Computed values

amorphous Ga-Zn mixed oxide with a molar Ga-to-Zn ratio of 2:1, Ga atom (bonded to 4 O at 1.82 to 1.88 Å), defect-free, quenched sample 7 / r2SCAN meta-GGA (remark: such values missed their lab check; a learned potential made the glass) / NQCC C_Q for Ga-71 13.5 MHz / asymmetry parameter of the nuclear quadrupole interaction 0.66
isolated slab with 6 metal-atom layers built from bulk ferroelectric Pca21 HfO2 in the (100) orientation, polar axis c, with 2 H2O taken up on each face per 25 Å² cell / HSE06 on r2SCAN+rVV10 geometries (remark: the same calculation in r2SCAN+rVV10 missed its lab check; the bare film is only metastable) / integral adsorption energy per H2O, starting from the uncovered film (negative for exothermic uptake) -1.187 eV
amorphous In-Ga mixed oxide with a molar In-to-Ga ratio of 3:1, O atom (neighbours Ga at 1.87 Å (which has 5 O), In at 2.17 Å (5 O), In at 2.21 Å (6 O), In at 2.30 Å (5 O); 2.55 Å from the defect) at an O vacancy holding two H (charge 0; as two H on metals; the missing O was bonded to 3 In and 1 Ga; nearest metals In at 2.1 Å, Ga at 2.2 Å, In at 2.3 Å, In at 2.4 Å and In at 3.3 Å) / r2SCAN meta-GGA (remark: such values missed their lab check; a learned potential made the glass) / ¹⁷O quadrupolar coupling constant C_Q -2.27 MHz / asymmetry parameter of the nuclear quadrupole interaction 0.68
subsurface F interstitial at the Si-terminated NiSi2(111) surface, the most weakly bound atom of an adsorbed layer of 9.8 F atoms/nm² (5 per cell), with the others left on the surface, most stable site 2.58 to 5.16 Å deep / rev-vdW-DF2 / maximum displacement of a substrate atom due to all F atoms in the supercell 0.94 Å / energy needed to deform the host lattice to accommodate all F atoms in the cell 1.22 eV
cluster of 6 bismuth atoms on the molybdenum (110) surface with half a monolayer of oxygen ordered (2×1) in threefold hollow sites, lowest flat-lying form / r2SCAN+rVV10 (remark: the flat form isn't level) / shortest Bi-Bi distance in the cluster 3.00 Å / distance to the nearest surface O atom 2.51 Å / Σq_Bader over the cluster atoms 0.52 e / sum of the Hirshfeld spin moments of the cluster atoms 0.0 Bohr magnetons / cluster/support interaction energy with the isolated cluster kept at its adsorbed geometry (positive for attraction) 9.54 eV
heavily Cd-doped GaAlAs2 (P-4m2) with 6.25% substitution on the Al sublattice (6.8×10²⁰ cm⁻³), ordered alloy, periodic array of neutral dopants, at the undoped r2SCAN lattice, no spin-orbit coupling / LAK on r2SCAN geometries (remark: not checked against measurements) / energy of the zone-centre electron valley measured from the conduction-band edge, without doping 0.143 eV / conduction valley shift (EΓ − Ec)_doped − (EΓ − Ec)_undoped -0.010 eV / Γ→M conduction valley energy at fraction 0.94 relative to the conduction band edge (undoped host) 0.248 eV / doping-induced change in the separation from the CB minimum of the conduction valley at 0.94 along Γ→M 0.034 eV
CO adsorbed on a MnP-type RhSi(011) slab (axes b < a < c), Si-terminated and precovered with 15.2 Si per nm², 1.58 nm² cell / rev-vdW-DF2 (remark: the surface itself rearranges) / d_min(C–Si), adsorbate C to surface Si 1.90 Å / d_min(O–Si), adsorbate O to surface Si 1.71 Å / C–O bond length in the adsorbate 1.42 Å
ruthenium aluminide (Pm-3m), Br at a vacancy trap on the Al sublattice, Br next to 8 Ru and 6 Al / r2SCAN meta-GGA / Br Bader charge -0.32 e / V_Bader(Br) 14.2 Å³